Computed values

Sr2Ta3O9 (space group P4/mmm) was studied in DFT-r2SCAN, where its computed band gap equals 0.00 eV.
CsFeSeO4 (space group C2) was studied in DFT-PBE, where its largest atomic moment equals 3.18 μB, its magnetisation equals 0.00 T and its lead of parallel spins over the best other order equals -605 meV per magnetic atom.